Simulation summary

optB88-vdW run on weberite-type Na2Te2O7, substitutional silver on the sodium site (Ag_Na) (site 1 of 2), 1/8 substitution (remark: doubtful: it includes the strain energy of another functional's geometry) finished: substitution energy = 3.4 eV
r²SCAN run on BeCN2 (space group I-42d, tetragonal), substitutional boron on the beryllium site (B_Be), 1/12 substitution finished: substitution energy = 4.0 eV
PBEsol run on InAl3PAs3 (space group P3m1, trigonal), substitutional sulfur on the phosphorus site (S_P) (next to 3 Al and 1 In), 1/6 substitution finished: substitution energy = 0.3 eV
PET-OMat-S (machine-learned potential) run on PtV2Te6, As substituting for Te (next to 1 Pt and 2 V) in a sheet, 1 in 18 finished: substitution energy = 0.5 eV
AM05 run on 6H-silicon carbide (space group P63mc, hexagonal), substitutional tin on the carbon site (Sn_C) (site 3 of 3), 1/24 substitution (remark: doubtful: it includes the strain energy of another functional's geometry) finished: substitution energy = 7.8 eV
r2SCAN+D3(BJ) run on TiNb3C2N2 (space group R3m, rhombohedral), substitutional selenium on the carbon site (Se_C) (next to 3 Nb and 3 Ti), 1/8 substitution (remark: doubtful) finished: substitution energy = 2.6 eV
r²SCAN run on LaSc2BiO6 (space group Pmm2), Sb substituting for Bi, 1 in 4 finished: substitution energy = -0.2 eV
PET-OMat-S (machine-learned potential) run on BaMg2Ag4Zn (space group R-3m, rhombohedral), substitutional lithium on the silver site (Li_Ag) (13-fold site), 1/16 substitution finished: substitution energy = -0.1 eV
HSE06 run on Ti2Pd2Ni2InAl (space group P-4m2), Fe substituting for Pd, 1 in 8 (remark: doubtful: it includes the strain energy of another functional's geometry) finished: substitution energy = 1.9 eV
r²SCAN run on strontium scandate (space group Cmcm, orthorhombic), substitutional lanthanum on the strontium site (La_Sr), 1/6 substitution finished: substitution energy = -0.2 eV
HSE06 run on CaZn2GaSi (space group I-4m2, tetragonal), substitutional gold on the gallium site (Au_Ga), 1/5 substitution finished: substitution energy = -0.3 eV
r2SCAN+SOC run on Nb2GaC MAX phase (space group P63/mmc), As substituting for Ga, 1 in 8 (remark: doubtful) finished: substitution energy = 0.0 eV
PET-OMAD-S (machine-learned potential) run on CaCu2Zn9 (space group P6/mmm), In substituting for Zn (8-fold site), 1 in 27 finished: substitution energy = -0.1 eV
PBEsol run on Rh3Ge2 (space group P-3m1), Si substituting for Ge, 1 in 12 finished: substitution energy = -0.8 eV
HSE06 run on KNaMg2Bi2 (space group P4mm, tetragonal), substitutional tellurium on the bismuth site (Te_Bi) (site 1 of 2), 1/8 substitution (remark: doubtful: it includes the strain energy of another functional's geometry) finished: substitution energy = -0.3 eV
PET-MAD-S 1.6 (machine-learned potential) run on RuIn2 (space group P4/mmm, tetragonal), substitutional silver on the indium site (Ag_In), 1/16 substitution finished: substitution energy = 0.9 eV